With transition-state theory on rev-vdW-DF2//r²SCAN+rVV10, we obtain for bis(tert-butylimido)bis(dimethylamido)molybdenum adsorbed on a full inhibitor layer of aniline (bound by aniline → C6H6N* + ½ H2; 4.5 per nm²), less one molecule per cell, on clean (100) surface of TiN (10 Pa gas pressure, 1.78 nm² cell) (remark: not checked against measurements; with estimated vibrations) a log10 of the equilibrium fractional coverage by the intact molecule, ignoring reactions (250 °C) of -10.6.
With transition-state theory on rev-vdW-DF2//r²SCAN+rVV10, we obtain for MoO2Cl2 adsorbed on a full inhibitor layer of phenol (bound by phenol → C6H5O* + ½ H2; 2.6 per nm²), less one molecule per cell, on Mo(110) (clean surface) (10 Pa gas pressure, 1.54 nm² cell) (remark: not checked against measurements; with estimated vibrations) a log10 of the equilibrium fractional coverage by the intact molecule, ignoring reactions (400 °C) of 0.0.